DFT results

crystal	method	theoretical E$_{gap}$ [eV]	experimental value
scheelite-type yttrium orthovanadate	HSE06	4.49	YVO4 (I41/amd): optical gap 4.0 eV (approximate absorption edge)